Q: What does HSE06 hybrid DFT give for B on Si's site next to Mg on Si's site in beta-Si3N4 (P63/m) (in its lowest form at each charge) (remark: the supercell may bias an open shell's anisotropy; not checked against measurements)?
A: The ∂E^f/∂ε_biax, (001) plane, tensile ε > 0, q = -2, EF = VBM is -73 meV/%, the dE_f/dε for uniaxial stress ∥ [100] (ε > 0 in tension, q = -2, EF = E_VBM, min. over orientations) is -70 meV/% and the max. dE_f/dε over orientations (uniaxial stress ∥ [100], tensile ε > 0, q = -2, EF = E_VBM) is 25 meV/%.

Task: estimate the r2SCAN meta-GGA result for the titanium-silicon pair (TiHf–SiHf) in HfSiO4 (No. 141) (energetically preferred configuration in each charge state) (remark: the supercell may bias an open shell's anisotropy; not checked against measurements).
Answer: ∂E^f/∂ε_biax, (001) plane, tensile ε > 0, q = -1, EF = VBM 368 meV/%, dE_f/dε for uniaxial stress ∥ [100] (ε > 0 in tension, q = -1, EF = E_VBM, min. over orientations) 117 meV/% and max. dE_f/dε over orientations (uniaxial stress ∥ [100], tensile ε > 0, q = -1, EF = E_VBM) 232 meV/%

Task: estimate the r2SCAN meta-GGA result for the sodium-sulfur pair (Na_{i}–S_{O}) in α-quartz SiO2 (energetically preferred configuration in each charge state) (remark: the supercell may bias an open shell's anisotropy; not checked against measurements).
Answer: biaxial strain coefficient of the formation energy, (001) plane, tensile strain positive, charge state q = 0 -188 meV/%, rate of change of the formation energy with uniaxial-stress tensile strain along [100], q = 0, lowest value over orientations -121 meV/% and maximum ∂E_form/∂ε over orientations, uniaxial tension along [100] with lateral relaxation, charge state 0 -56 meV/%

Task: estimate the DD-r2SCAN result for the nitrogen-germanium pair (NO–GeAl) in corundum (Al2O3) (energetically preferred configuration in each charge state) (remark: the supercell may bias an open shell's anisotropy; not checked against measurements).
Answer: ∂E^f/∂ε_biax, (001) plane, tensile ε > 0, q = +1, EF = VBM -27 meV/%, dE_f/dε for uniaxial stress ∥ [100] (ε > 0 in tension, q = +1, EF = E_VBM, min. over orientations) -32 meV/% and max. dE_f/dε over orientations (uniaxial stress ∥ [100], tensile ε > 0, q = +1, EF = E_VBM) 3 meV/%

Task: estimate the HSE06 hybrid DFT result for the indium-fluorine pair (InSn–FO) in cassiterite (SnO2) (energetically preferred configuration in each charge state) (remark: the supercell may bias an open shell's anisotropy; not checked against measurements).
Answer: ∂E^f/∂ε_biax, (001) plane, tensile ε > 0, q = +1, EF = VBM -75 meV/% and formation energy strain slope, uniaxial tension ∥ [100], q = +1, EF − E_VBM = 0 -16 meV/%

Task: estimate the r2SCAN meta-GGA result for Si on Hf's site next to Sn on Hf's site in monoclinic HfO2 (P21/c) (in its lowest form at each charge) (remark: the supercell may bias an open shell's anisotropy; not checked against measurements).
Answer: ∂E^f/∂ε_biax, (001) plane, tensile ε > 0, q = +1, EF = VBM 126 meV/% and formation energy strain slope, uniaxial tension ∥ [100], q = +1, EF − E_VBM = 0 49 meV/%

Q: What does r2SCAN meta-GGA give for Hf on Ga's site next to a vacancy of Ga in beta-Ga2O3 (C2/m) (in its lowest form at each charge) (remark: the supercell may bias an open shell's anisotropy; not checked against measurements)?
A: The biaxial strain coefficient of the formation energy, (001) plane, tensile strain positive, charge state q = 0 is -14 meV/% and the ∂E_form/∂ε for [100] uniaxial loading with free lateral relaxation, tensile strain positive, charge 0 is -28 meV/%.

Q: What does DD-r2SCAN give for the vacancy-magnesium pair (VIn–MgIn) in bixbyite In2O3 (energetically preferred configuration in each charge state) (remark: the pair may not be bound; the supercell may bias an open shell's anisotropy; not checked against measurements)?
A: The lower bound over defect orientations of the formation energy change per unit tensile biaxial strain in the (001) plane, charge -3, Fermi level at VBM is -70 meV/%, the (dE_f/dε_∥)_max over orientations, (001) biaxial strain, tension positive, q = -3, EF = E_VBM is -35 meV/%, the dE_f/dε for uniaxial stress ∥ [110] (ε > 0 in tension, q = -3, EF = E_VBM, min. over orientations) is -50 meV/% and the max. dE_f/dε over orientations (uniaxial stress ∥ [110], tensile ε > 0, q = -3, EF = E_VBM) is 11 meV/%.